Calculated properties

compound	space group	functional	result
Sc2Pd8Te	#123	DFT (r2SCAN)	density of states at the Fermi level with spin-orbit coupling 0.27 per eV per atom
Dy2Co2Al	Immm	DFT (r2SCAN)	average partial charge on dysprosium by Bader partitioning 1.33 e; average partial charge on cobalt by Bader partitioning -1.48 e; average partial charge on aluminum by Bader partitioning 0.30 e
Ba4PoO6	#167	DFT (r2SCAN)	volume 19 A^3/atom
In2PaBr4Cl2	#12	r2SCAN+rVV10 shifted to the HSE06 gap	absorption threshold for vertical transitions at α = 1 μm⁻¹ 4.13 eV; calculated blueshift of the absorption onset from the bandgap 1.18 eV; absorption threshold for vertical transitions at α = 10 μm⁻¹ 5.20 eV; α_direct at λ = 589 nm 0.00 per μm; η_max of an ideal 0.5 μm thick solar cell (direct transitions only) 1.1 %
Pd7Zn	#225	DFT (r2SCAN)	first-neighbor distance r(Pd–Pd) 2.75 angstrom; nearest-neighbour bond length d(Pd–Zn) 2.75 angstrom
CrMn2CuN	#115	DFT (r2SCAN)	Fermi-level DOS projected onto Cr 3d orbitals (per eV per Cr atom) 0.50; Fermi-level DOS projected onto Mn 3d orbitals (per eV per Mn atom) 0.35; Fermi-level DOS projected onto Cu 3d orbitals (per eV per Cu atom) 0.090; Fermi-level DOS projected onto N 2p orbitals (per eV per N atom) 0.044
Rb3Ag2RhCl9	#164	hybrid DFT (HSE06)	size of the largest magnetic moment inside any silver atomic sphere 0.15 μB; size of the largest magnetic moment inside any chlorine atomic sphere 0.13 μB
KMn5Cl12	#11	r2SCAN+U+rVV10	calculated bandgap 0.0 eV
HgScPuO6	#163	hybrid DFT (HSE06)	calculated bandgap 2.4 eV
MoNiP8	P-31c	DFT (r2SCAN)	average partial charge on molybdenum by Bader partitioning 0.98 e; average partial charge on nickel by Bader partitioning 0.22 e; average partial charge on phosphorus by Bader partitioning -0.15 e
Ca2InGaO5	#36	DFT (r2SCAN)	m_e* 0.35 m0
Ce4Si2O7Se3	I41/amd	DFT (r2SCAN)	electron effective mass for density of states calculations 24 m0; N_c at room temperature 2.9e+21 cm^-3; energy separation to the next conduction band of the same spin 0.00 eV; effective hole mass for density of states calculations 28 m0; 300 K effective density of valence-band states N_V 3.8e+21 cm^-3; splitting between the top valence band and the next same-spin band 0.00 eV
V2(PO4)3	#2	r2SCAN+U	elastic constant C44 53.4 GPa; elastic constant C55 46.6 GPa; elastic constant C66 61.6 GPa; elastic constant C14 -15.8 GPa; elastic constant C15 10.4 GPa; elastic constant C16 4.2 GPa
MgNiCo3O8	#166	r2SCAN+U	m_e* 6.40 m0
In2Cr3F8	#2	r2SCAN+U+rVV10	elastic constant C24 2.5 GPa; elastic constant C25 2.5 GPa; elastic constant C26 5.7 GPa; elastic constant C34 0.7 GPa; elastic constant C35 1.4 GPa; elastic constant C36 0.8 GPa
CrNi7	#123	DFT (r2SCAN)	saturation magnetic polarisation J_s 0.12 T; spin polarization at E_F -76 %